Within MS2, B_Si (site 3 of 3) in Si7CGe6 (R3, No. 146) (site fraction 1/14) (remark: doubtful: it includes the strain energy of another functional's geometry) is found to have a substitution energy of 0.93 eV. V6GeSb (Pm-3, No. 200) was studied in MS-B86bl, where its density of states within about 0.4 eV of the Fermi level equals 1.085 states/eV per atom. V_Ru⁰ (12-fold site) in Zr4Ru7Si6 (Im-3m, No. 229) (supercell of 34 atoms) was studied in r²SCAN, where its mean outward shift of the defect site's first shell of neighbours equals -0.027 Å and its largest shift of a host atom equals 0.078 Å. A neutral Ga interstitial in Ga4Al2NP5 (P3m1) (36-atom cell) was studied in PBEsol, where its computed widest gap near the Fermi level equals 0.376 eV and its computed gap between filled and empty levels equals 0.000 eV. TaVGe (P4/nmm, No. 129) was studied in PET-OMat-S (machine-learned potential), where its energy of formation equals -0.38 eV/atom. Within PET-MAD-S 1.6 (machine-learned potential), MgGaAlSe2TeS (P1, No. 1) is found to have a shear modulus (Hill average) of 20.67 GPa, a Young's modulus (Hill average) of 52.22 GPa, a highest zone-centre vibration of the computed cell of 406.4 cm⁻¹, an energy of mixing from MgGaAlSe2Te2 and MgGaAlSe2S2 in the C2 structure of 9.841 meV/atom, a Poisson's ratio (Hill average) of 0.263 and a longitudinal speed of sound in a polycrystal of 4.040 km/s. Within vdW-DF-cx, the (100) surface of CaNiSiGe2 (I4mm) (4.2 Å film) is found to have a computed band gap of 0.00 eV. Within PBEsol, Te_Sb (site 1 of 7) in ordered In0.875Ga0.125As0.125Sb0.875 (Cm, No. 8) (site fraction 1/21) (remark: doubtful) is found to have a substitution energy of -0.13 eV.